Computed values

Formula  Space group  Functional  Result
URb2CsF6  R3  r2SCAN+U shifted to the HSE06 gap  refractive index at long wavelengths 1.48; electronic permittivity 2.20; refractive index at 589 nm 1.50; birefringence at long wavelengths 0.004; birefringence at 589 nm 0.010; onset of direct absorption at 1 per μm 3.07 eV
TlK2Br3  Immm  r2SCAN+rVV10 shifted to the HSE06 gap  refractive index at long wavelengths 1.82; electronic permittivity 3.30; refractive index at 589 nm 1.87; birefringence at long wavelengths 0.042; birefringence at 589 nm 0.059; Abbe number 21
TlK2AsCl6  R3  r2SCAN+rVV10 shifted to the HSE06 gap  refractive index at long wavelengths 1.99; electronic permittivity 3.96; refractive index at 589 nm 2.11; birefringence at long wavelengths 0.017; birefringence at 589 nm 0.022; Abbe number 8.8
CsCoRhF6  Imma  r2SCAN+U shifted to the HSE06 gap  refractive index at long wavelengths 1.67; electronic permittivity 2.80; refractive index at 589 nm 1.72; birefringence at long wavelengths 0.046; birefringence at 589 nm 0.084; onset of direct absorption at 1 per μm 3.03 eV